{"formula": "(10-1) monoclinic BaMn3(P2O7)2 surface", "sg": "P2_1/c", "case": "outermost layer half a layer of O, subsurface Mn, half a layer of O, half a layer of O, P, half a layer of O and O, from the bulk band edges", "xc": "r²SCAN+U", "conduction band minimum below the vacuum level [eV]": 1.80}
{"formula": "(0001) rhombohedral Ba2NF surface", "sg": "R-3m", "case": "outermost layer half a layer of F, subsurface Ba, from the bulk band edges", "xc": "r2SCAN meta-GGA", "conduction band minimum below the vacuum level [eV]": 1.71}
{"formula": "(001) tetragonal Ag2BeSnSe4 surface", "sg": "I-42m", "case": "outermost layer half a layer of Ag, subsurface 2 Se, from the bulk band edges", "xc": "HSE06 hybrid DFT", "conduction band minimum below the vacuum level [eV]": 4.31}
{"formula": "(10-1) monoclinic yttrium monosilicate surface", "sg": "P2_1/c", "case": "outermost layer O, subsurface 2 O, from the bulk band edges", "xc": "HSE06 hybrid DFT", "conduction band minimum below the vacuum level [eV]": 1.05}
{"formula": "(001) monoclinic GeNTe surface", "sg": "C2/m", "case": "outermost layer N, subsurface N, from the bulk band edges", "xc": "HSE06 hybrid DFT", "conduction band minimum below the vacuum level [eV]": 3.38}
{"formula": "(110) tetragonal SrLaCoO4 surface", "sg": "I4mm", "case": "outermost layer half a layer of O, subsurface SrLaCoO2, from the bulk band edges", "xc": "r²SCAN+U", "conduction band minimum below the vacuum level [eV]": 4.18}
{"formula": "(001) triclinic barium hexafluoroarsenate surface", "sg": "P1", "case": "outermost layer F, subsurface F and F, from the bulk band edges", "xc": "HSE06 hybrid DFT", "conduction band minimum below the vacuum level [eV]": 4.43}
{"formula": "8H-ZnS", "sg": "P63mc", "case": "(10-10) surface, ending in Zn2S2 over Zn3S3, from the bulk band edges", "xc": "r2SCAN meta-GGA", "conduction band minimum below the vacuum level [eV]": 3.83, "observed": "ZnS (cubic, F-43m): electron affinity 3.9 eV (298 K)"}
{"formula": "(10-11) CdI2-type cobalt dibromide surface", "case": "outermost layer Br, subsurface Co, from the bulk band edges", "xc": "r²SCAN+U+rVV10", "conduction band minimum below the vacuum level [eV]": 4.81}
{"formula": "(110) orthorhombic HfSnO4 surface", "sg": "Cmmm", "case": "outermost layer O, subsurface Sn, from the bulk band edges", "xc": "HSE06 hybrid DFT", "conduction band minimum below the vacuum level [eV]": 5.12}
{"formula": "(010) orthorhombic barium nickel tetrafluoride surface", "sg": "Cmc2_1", "case": "outermost layer F, subsurface F and Ba, from the bulk band edges", "xc": "r²SCAN+U", "conduction band minimum below the vacuum level [eV]": 2.60}
{"formula": "(10-12) trigonal ordered Cd0.5Zn0.5Se0.5S0.5 surface", "sg": "P3m1", "case": "outermost layer half a layer of S, subsurface Cd, from the bulk band edges", "xc": "HSE06 hybrid DFT", "conduction band minimum below the vacuum level [eV]": 4.92}
{"formula": "Ag3PO4", "sg": "P-43n", "case": "(100) surface, ending in half a plane of Ag over 2 O, from the bulk band edges", "xc": "r2SCAN meta-GGA", "conduction band minimum below the vacuum level [eV]": 5.31}
{"formula": "(110) monoclinic nickel(II) metaphosphate surface", "sg": "C2/c", "case": "outermost layer half a layer of Ni, subsurface Ni and O, from the bulk band edges", "xc": "HSE06 hybrid DFT", "conduction band minimum below the vacuum level [eV]": 2.51}
{"formula": "orthorhombic SbO(AsO4)", "sg": "P2_12_12_1", "case": "(010) slab, outermost layer O, subsurface OAs, half a layer of O, O, Sb, O and O, from the bulk band edges", "xc": "r2SCAN meta-GGA", "conduction band minimum below the vacuum level [eV]": 8.68}
{"formula": "tokyoite (Ba2MnV2O8(OH))", "case": "(001) slab, outermost layer 2 O, subsurface Ba, from the bulk band edges", "xc": "r²SCAN+U", "conduction band minimum below the vacuum level [eV]": 4.33}